First-principles data

Compound & System & Theory & Remark & per-cell infrared absorption intensity for light polarized normal to the surface [km/mol] \\
\hline
α-cristobalite SiO2(101) with 4.9 single silanols per nm² & band of the Si-O stretch of OH bonded to Si (mixed with the motion of the slab's own bonds; one mode per cell) at the reacting site before the step O-HfCl3* + H2S → O-HfCl2(SH)* + HCl (earlier: HfCl4 binds at O-H and loses Cl as HCl), 1.6 nm² cell & r²SCAN+rVV10 & not checked against measurements & 10 \\